DFT results

According to ωB97M-V//ωB97X-D3(BJ), gaseous VCl3I (name: trichloroiodovanadium) (remark: not checked against measurements; unsure, as CCSD(T) disagrees; the double hybrid and the other functionals disagree) has a vertical ionization energy of 9.38 eV. According to PBE0-D3(BJ)//ωB97X-D3(BJ), gaseous VEtCl3 (name: trichloro(ethyl)vanadium) (remark: not checked against measurements) has a vertical ionization energy of 8.76 eV, an adiabatic ionization energy of 8.54 eV, a vertical electron affinity of 2.74 eV, an adiabatic electron affinity of 3.21 eV and an anion vertical detachment energy of 3.64 eV. At the r²SCAN-D4//ωB97X-D3(BJ) level, gaseous AlMe(OMe) (name: methoxo(methyl)aluminium) (remark: not checked against measurements) shows a vertical ionization energy of 7.35 eV, an adiabatic ionization energy of 6.53 eV, a vertical electron affinity of 0.62 eV, an adiabatic electron affinity of 0.93 eV and an anion vertical detachment energy of 1.16 eV. At the CCSD(T)//ωB97X-D3(BJ) level, gaseous YMe2 (name: dimethylyttrium) (remark: not checked against measurements) shows a vertical ionization energy of 5.84 eV, an adiabatic ionization energy of 5.78 eV, a vertical electron affinity of 1.07 eV, an adiabatic electron affinity of 1.13 eV and an anion vertical detachment energy of 1.11 eV. At the PBE0-D3(BJ)//ωB97X-D3(BJ) level, gaseous InCl3(OH2) (name: aquatrichloroindium) (remark: not checked against measurements) shows a vertical ionization energy of 10.87 eV, an adiabatic ionization energy of 10.14 eV, a vertical electron affinity of 0.67 eV, an adiabatic electron affinity (the anion is in loosely held pieces) of 2.08 eV and an anion vertical detachment energy (the anion is in loosely held pieces) of 3.83 eV. According to ωB97M-V//ωB97X-D3(BJ), gaseous MoO2H (name: hydridodioxomolybdenum) (remark: not checked against measurements) has a vertical ionization energy of 9.33 eV, a vertical electron affinity of 1.79 eV, an adiabatic electron affinity of 2.33 eV and an anion vertical detachment energy of 2.93 eV. At the B2GP-PLYP-D3(BJ)//ωB97X-D3(BJ) level, gaseous Ru(allyl)(CO)3 (name: (allyl)tricarbonylruthenium) (remark: not checked against measurements) shows a vertical ionization energy of 7.49 eV, an adiabatic ionization energy of 6.86 eV, a vertical electron affinity of 1.87 eV, an adiabatic electron affinity of 2.35 eV and an anion vertical detachment energy of 2.97 eV. According to PBE0-D3(BJ)//ωB97X-D3(BJ), gaseous [AlF3]2 (name: aluminium trifluoride dimer) has a vertical ionization energy of 14.04 eV and an adiabatic ionization energy of 13.42 eV. At the r²SCAN-D4//ωB97X-D3(BJ) level, gaseous GeH2(NH3) (name: amminedihydridogermanium) (remark: not checked against measurements) shows a vertical ionization energy of 7.83 eV, an adiabatic ionization energy of 7.26 eV, an adiabatic electron affinity (the anion is in loosely held pieces) of 0.51 eV and an anion vertical detachment energy (the anion is in loosely held pieces) of 1.50 eV. According to B2GP-PLYP-D3(BJ)//ωB97X-D3(BJ), gaseous NHBr2 (name: dibromoamine) has a vertical ionization energy of 9.83 eV. At the B2GP-PLYP-D3(BJ)//ωB97X-D3(BJ) level, gaseous TiF3(NH2) (name: amidotrifluorotitanium) (remark: not checked against measurements) shows a vertical ionization energy of 10.86 eV, an adiabatic ionization energy of 10.10 eV, a vertical electron affinity of 0.29 eV, an adiabatic electron affinity of 1.14 eV and an anion vertical detachment energy of 1.84 eV. According to r²SCAN-D4//ωB97X-D3(BJ), gaseous Si(CF3)Cl3 (name: trichloro(trifluoromethyl)silane) (remark: not checked against measurements) has a vertical ionization energy of 11.27 eV, an adiabatic ionization energy of 10.50 eV and an anion vertical detachment energy of 2.98 eV. At the B2GP-PLYP-D3(BJ)//ωB97X-D3(BJ) level, gaseous Cu(OH)(dmap) (name: (1-dimethylamino-2-propoxo)(hydroxo)copper) (remark: not checked against measurements) shows a vertical ionization energy of 8.72 eV. At the r²SCAN-D4//ωB97X-D3(BJ) level, gaseous WO2Cl (name: chlorodioxotungsten) (remark: not checked against measurements) shows a vertical ionization energy of 10.03 eV, an adiabatic ionization energy of 9.42 eV, a vertical electron affinity of 2.19 eV, an adiabatic electron affinity of 2.35 eV and an anion vertical detachment energy of 2.46 eV. At the PBE0-D3(BJ)//ωB97X-D3(BJ) level, gaseous Al(NEtMe)3 (name: tris(ethylmethylamido)aluminium) shows a vertical ionization energy of 7.34 eV. At the B2GP-PLYP-D3(BJ)//ωB97X-D3(BJ) level, gaseous InCl(OH)2 (name: chlorodihydroxoindium) (remark: not checked against measurements) shows a vertical ionization energy of 11.48 eV, an adiabatic ionization energy of 10.47 eV, a vertical electron affinity of 0.70 eV, an adiabatic electron affinity of 1.71 eV and an anion vertical detachment energy of 2.89 eV. At the r²SCAN-D4//ωB97X-D3(BJ) level, gaseous AlF3(SMe2) (name: (dimethyl sulfide)trifluoroaluminium) (remark: not checked against measurements) shows a vertical ionization energy of 10.63 eV, an adiabatic ionization energy (the cation is in loosely held pieces) of 9.43 eV, an adiabatic electron affinity (the anion is in loosely held pieces) of 1.00 eV and an anion vertical detachment energy (the anion is in loosely held pieces) of 4.32 eV. According to r²SCAN-D4//ωB97X-D3(BJ), gaseous InH3(OH2) (name: aquatrihydridoindium) (remark: not checked against measurements) has a vertical ionization energy of 9.62 eV, an adiabatic ionization energy (the cation is in loosely held pieces) of 8.70 eV, an adiabatic electron affinity (the anion is in loosely held pieces) of 0.60 eV and an anion vertical detachment energy (the anion is in loosely held pieces) of 1.76 eV. According to ωB97M-V//ωB97X-D3(BJ), gaseous La(iPr-fmd) (name: (N,N'-diisopropylformamidinato)lanthanum) (remark: not checked against measurements; a ground state's spin is unsure) has a vertical ionization energy of 4.61 eV, an adiabatic ionization energy (the cation is rearranged) of 4.60 eV, a vertical electron affinity of 0.04 eV and an adiabatic electron affinity of 0.19 eV. At the r²SCAN-D4//ωB97X-D3(BJ) level, gaseous Rh(C5Me5)(cod) (name: (1,5-cyclooctadiene)(pentamethylcyclopentadienyl)rhodium) (remark: not checked against measurements) shows a vertical ionization energy of 6.24 eV and an adiabatic ionization energy of 5.91 eV. According to r²SCAN-D4//ωB97X-D3(BJ), gaseous MoCl5(SMe2) (name: pentachloro(dimethyl sulfide)molybdenum) (remark: not checked against measurements) has a vertical ionization energy of 8.22 eV, a vertical electron affinity of 3.23 eV, an adiabatic electron affinity of 3.58 eV and an anion vertical detachment energy of 3.62 eV. At the ωB97M-V//ωB97X-D3(BJ) level, gaseous GeCl2(OMe2) (name: dichloro(dimethyl ether)germanium) (remark: not checked against measurements) shows a vertical ionization energy of 9.38 eV, an adiabatic ionization energy of 8.69 eV, an adiabatic electron affinity (the anion is in loosely held pieces) of 1.01 eV and an anion vertical detachment energy (the anion is in loosely held pieces) of 1.85 eV. At the ωB97M-V//ωB97X-D3(BJ) level, gaseous ScCp2 (name: bis(cyclopentadienyl)scandium) (remark: not checked against measurements) shows a vertical ionization energy of 5.27 eV and an adiabatic ionization energy of 5.19 eV. According to r²SCAN-D4//ωB97X-D3(BJ), gaseous GeMe2I (name: iododimethylgermanium) (remark: not checked against measurements) has a vertical ionization energy of 7.69 eV, an adiabatic ionization energy of 6.84 eV and an adiabatic electron affinity of 2.11 eV.